First-principles data

When hexagonal Sr2NiCuAs2 (strontium nickel copper arsenide) (P-6m2) is calculated with DFT-r2SCAN (remark: doubtful), the phonon-limited electrical resistivity ρc at room temperature is 1299 μΩ-cm.
We ran DFT-r2SCAN on tetragonal intermetallic BaMgAu (P4/nmm) (remark: doubtful) and found that its phonon-limited electrical resistivity ρc at room temperature is 57.44 μΩ-cm.
We ran DFT-PBEsol on YHfB4 (P6/mmm) (1 + 1 superlattice) (remark: doubtful: two programs disagree under PBEsol) and found that its phonon-limited electrical resistivity ρc at room temperature is 9.905 μΩ-cm.
In the lab, HfB2 (P6/mmm) shows a resistivity of 8.8 μΩ cm (hexagonal, 298 K). When AlB2-type HfB2 is calculated with DFT-PBEsol (remark: doubtful: two programs disagree under PBEsol), the phonon-limited electrical resistivity ρc at room temperature is 5.502 μΩ-cm.
We ran DFT-PBEsol on tetragonal intermetallic MoCu3 (P4/mmm) (remark: doubtful) and found that its phonon-limited electrical resistivity ρc at room temperature is 17.23 μΩ-cm.
We ran DFT-PBEsol on NbAu2 (P6/mmm) and found that its phonon-limited electrical resistivity ρc at room temperature is 7.913 μΩ-cm, its λ is 0.221 and its electron mean free path λ (300 K) is 12.09 nm.
When YNi2Ga4 (I4/mmm) is calculated with DFT-r2SCAN, the phonon-limited electrical resistivity ρc at room temperature is 82.20 μΩ-cm, the λ is 0.595 and the electron mean free path λ (300 K) is 3.373 nm.
We ran DFT-PBEsol on hexagonal Zr4C2SbS (P-6m2) (remark: doubtful) and found that its phonon-limited electrical resistivity ρc at room temperature is 47.69 μΩ-cm.
We ran DFT-r2SCAN on tetragonal intermetallic Zn5AuCu2 (I4/mmm) and found that its phonon-limited electrical resistivity ρc at room temperature is 5.138 μΩ-cm.
When tetragonal intermetallic BaMgCu (P4/nmm) is calculated with DFT-PBEsol (remark: doubtful), the phonon-limited electrical resistivity ρc at room temperature is 48.52 μΩ-cm.
When hexagonal Mg4IrRhGe2 (magnesium iridium rhodium germanide) (P-6m2) is calculated with DFT-PBEsol (remark: doubtful), the phonon-limited electrical resistivity ρc at room temperature is 133.3 μΩ-cm.
We ran DFT-r2SCAN on hexagonal Zr4N2SbS (P-6m2) (remark: doubtful) and found that its phonon-limited electrical resistivity ρc at room temperature is 48.51 μΩ-cm.
When hexagonal Sc4O2SbTe (P-6m2) is calculated with DFT-PBEsol (remark: doubtful), the phonon-limited electrical resistivity ρc at room temperature is 142.0 μΩ-cm and the λ is 0.456.
We ran DFT-PBEsol on Ti3MoIn2 (P4/mmm) (remark: doubtful) and found that its phonon-limited electrical resistivity ρc at room temperature is 111.7 μΩ-cm.
When tetragonal intermetallic ZrTa2Al4 (I4/mmm) is calculated with DFT-PBEsol (remark: doubtful: two programs disagree under PBEsol), the phonon-limited electrical resistivity ρc at room temperature is 29.65 μΩ-cm.
When hexagonal BaPdP (barium palladium phosphide) (P63/mmc) (same cell size and shape as BaCuP) is calculated with DFT-PBEsol (remark: doubtful), the phonon-limited electrical resistivity ρc at room temperature is 267.3 μΩ-cm.